DFT results

PBE0-D3(BJ) gives gaseous GeH2(PH3) a Ge-H distance (centre to ligand) of 1.590 Å, a Ge-P distance (centre to ligand) of 2.403 Å, an intrinsic atomic orbital charge on the central Ge of -0.15 e and a Bader charge on the central Ge of 0.66 e.
ωB97M-V/SMD//B3LYP-D4 with no outer waters gives [MoOF₄(HF)] in water (distorted octahedral, singlet) a Wiberg bond order from Mo to F of 0.72, a Wiberg bond order from Mo to HF of 0.09 and a Wiberg bond order from Mo to oxo of 2.01.
PBEsol predicts that atomic nitrogen adsorbed on the (0001) surface of ruthenium (Ru) in P6₃/mmc, no. 194 (unreconstructed, with the A step (close-packed, with a square microfacet), on the vicinal (01-19) surface with terraces 10.5 Å wide on average, between A and B steps in turn, one N per 8.1 Å of step, with N at the step, in an hcp hollow, bonded to 2 Ru of the step's edge and 1 Ru of the terrace) (remark: not checked against measurements) has an energy relative to its best terrace site of -0.05 eV.
DD-PBE0 on HSE06 geometries predicts that interstitial F next to interstitial H in monoclinic HfO2 in P21/c (charge +1, spin 1/2, about C1 symmetry, nucleus: O with 1 F at 2.12 Å, 3 Hf at 2.17 to 2.22 Å and 1 O at 2.23 Å, with the most spin) has an isotropic ¹⁷O hyperfine coupling a of -62.4 MHz, an axial ¹⁷O hyperfine coupling b (A∥ = a + 2b) of -113 MHz, a quadrupole coupling eQVzz/h of ¹⁷O of -11.2 MHz and a net spin on the atom (in its Voronoi cell) of 0.703 electrons.
PBEsol on HSE06 geometries predicts that the P–H complex (P(Si)–Hᵢ) in β-silicon nitride (charge -1, spin 1/2, about C1 symmetry, nucleus: P with 2 N at 1.74 to 1.76 Å, part of the defect and with the most spin) (remark: this charge is never the stable one) has a net spin on the atom (in its Voronoi cell) of 0.547 electrons.
r2SCAN gives an O atom (bonded to 3 In and 1 Zn; 3.09 Å from the defect) at interstitial H (charge -1; as H on metal; nearest metals Zn at 1.6 Å, Ga at 1.9 Å, Zn at 2.3 Å, Ga at 2.8 Å and Ga at 3.0 Å) in amorphous In-Ga-Zn oxide (In:Ga:Zn = 2:3:1) (remark: such values missed their lab check; a learned potential made the glass; usually not the lowest form at this charge) a quadrupole coupling C_Q of ¹⁷O of -0.61 MHz and a field-gradient asymmetry η of 0.68.
r2SCAN+rVV10 predicts that charge-compensated Y-doped tetragonal Hf₀.₅Zr₀.₅O₂ (P42/nmc) with Y on 12.5% of cation sites and vacancies on 3.12% of O sites (stress-free, one quasi-random Hf14Zr14Y4O62 cell) has a mean Bader charge of Y of 2.26 e, a mean Bader charge of Hf of 2.73 e, a mean Bader charge of Zr of 2.69 e and a mean Bader charge of O of -1.37 e.
HSE06 gives an interfacial Si vacancy (V_Si) at SiO₂/Si(001), model 3 (8.8 Å into the Si from interface 2, at a site bonded to 4 Si) (remark: one site in one model; one charge is only metastable; this method missed its lab check) a vertical level above valence band of Si (charge +2 to +1) of 0.01 eV, a relaxation energy after the vertical transition (charge +2 to +1) of 0.20 eV, a vertical level above valence band of Si (charge +1 to +2) of -0.37 eV, a relaxation energy after the vertical transition (charge +1 to +2) of 0.18 eV and a mass-weighted displacement ΔQ between the charge states (+2/+1) of 2.5 amu^½ Å.
a collision-limit estimate on ωB97M(2)//PBE0-D3(BJ) predicts that the gas-phase reaction Si(NHiPr)(NMe2)3 → Si(NMe2)3 + NHiPr (remark: not checked against measurements) has a log10 of an upper bound on the high-pressure rate constant in s⁻¹ (200 °C) of -28.1, a log10 of an upper bound on the high-pressure rate constant in s⁻¹ (300 °C) of -19.4 and a log10 of an upper bound on the high-pressure rate constant in s⁻¹ (400 °C) of -13.3.
r2SCAN gives the P–N complex (P(N)–Nᵢ) in gallium nitride (GaN) (in its lowest form at each charge) (remark: not checked against measurements) a lowest principal value of the elastic dipole (positive if it expands the crystal) (charge 0) of 22.6 eV, a middle principal value of the elastic dipole (positive if it expands the crystal) (charge 0) of 25.7 eV and a highest principal value of the elastic dipole (positive if it expands the crystal) (charge 0) of 32.5 eV.
r2SCAN gives the vacancy–vacancy complex (VO–VO) in wurtzite beryllium oxide (charge +2) (remark: the vacancy's electrons may be shared out unevenly) a Bader charge of O (mean over 2 atoms 3.5 Å from the defect's centre) of -1.73 e and a Bader charge of O (one atom 3.9 Å from the defect's centre) of -1.72 e.
r2SCAN + a Boltzmann size-effect model gives antifluorite dirhodium phosphide ((111) top surface, current in that plane and perpendicular to [10-1], single crystal with fully diffuse surfaces) (remark: not checked against measurements; its bulk resistivity comes from a calculation that missed its lab check) a thin-film resistivity at 295 K (5 nm thick) of 12.0 μΩ cm, a thin-film resistivity at 295 K (10 nm thick) of 8.28 μΩ cm and a thin-film resistivity at 295 K (20 nm thick) of 6.14 μΩ cm.